gaseous CHF=CH (name: 2-fluorovinyl radical) was studied in r²SCAN-D4//ωB97X-D3(BJ) (remark: not checked against measurements), where its IE_v equals 10.52 eV, its adiabatic ionisation energy to the rearranged cation equals 8.72 eV, its electron affinity (vertical) equals 0.76 eV and its VDE of the anion equals 1.99 eV.
gaseous InH3(OH2) (name: aquatrihydridoindium) was studied in ωB97M-V//ωB97X-D3(BJ) (remark: not checked against measurements), where its IE_v equals 9.99 eV, its adiabatic ionization energy (AIE) with the cation as a loose complex of fragments equals 8.86 eV, its adiabatic electron affinity (AEA) with the anion as a loose complex of fragments equals 0.47 eV and its anion VDE (anion is a weakly bound complex of fragments) equals 1.63 eV.
gaseous BCpCl2 (name: dichloro(cyclopentadienyl)borane) was studied in r²SCAN-D4//ωB97X-D3(BJ) (remark: not checked against measurements), where its IE_v equals 8.51 eV, its adiabatic ionization energy equals 8.20 eV, its EA (adiabatic) equals 1.03 eV and its VDE of the anion equals 1.61 eV.
gaseous TaF2(NH2) (name: amidodifluorotantalum) was studied in ωB97M-V//ωB97X-D3(BJ) (remark: not checked against measurements), where its IE_v equals 7.28 eV, its adiabatic ionization energy equals 7.20 eV and its EA (adiabatic) equals 0.52 eV.
Within CCSD(T)//ωB97X-D3(BJ), gaseous FeMe2 (name: dimethyliron) (remark: not checked against measurements) is found to have an IE_v of 8.95 eV.
gaseous TaCl4I (name: tetrachloroiodotantalum) was studied in PBE0-D3(BJ)//ωB97X-D3(BJ) (remark: not checked against measurements), where its IE_v equals 9.75 eV, its adiabatic ionization energy equals 9.07 eV and its EA (adiabatic) equals 2.66 eV.
Within r²SCAN-D4//ωB97X-D3(BJ), gaseous GaH2(NEtMe) (name: (ethylmethylamido)dihydridogallium) (remark: this method's mean absolute error is over its lab check's limit) is found to have an IE_v of 8.05 eV.
gaseous Ni(CO)2 (name: dicarbonylnickel) was studied in B2GP-PLYP-D3(BJ)//ωB97X-D3(BJ) (remark: not checked against measurements; the double hybrid and the other functionals disagree), where its IE_v equals 9.28 eV.
Within B2GP-PLYP-D3(BJ)//ωB97X-D3(BJ), gaseous Ta(vinyl)F4 (name: tetrafluoro(vinyl)tantalum) (remark: not checked against measurements) is found to have an IE_v of 11.17 eV, an adiabatic ionization energy of 9.81 eV, an electron affinity (vertical) of 0.57 eV, an EA (adiabatic) of 1.15 eV and a VDE of the anion of 1.62 eV.
gaseous SnFCl2 (name: dichlorofluorotin) was studied in PBE0-D3(BJ)//ωB97X-D3(BJ) (remark: not checked against measurements), where its IE_v equals 10.01 eV, its adiabatic ionization energy equals 9.07 eV, its electron affinity (vertical) equals 3.28 eV, its EA (adiabatic) equals 4.00 eV and its VDE of the anion equals 4.44 eV.
gaseous Zn(OiPr) (name: isopropoxozinc) was studied in ωB97M-V//ωB97X-D3(BJ) (remark: not checked against measurements), where its IE_v equals 8.23 eV, its electron affinity (vertical) equals 1.46 eV, its EA (adiabatic) equals 1.73 eV and its VDE of the anion equals 2.00 eV.
Within PBE0-D3(BJ)//ωB97X-D3(BJ), gaseous PbCl3 (name: lead trichloride) (remark: not checked against measurements) is found to have an IE_v of 10.04 eV, an adiabatic ionization energy of 9.28 eV, an electron affinity (vertical) of 4.08 eV, an EA (adiabatic) of 4.66 eV and a VDE of the anion of 4.94 eV.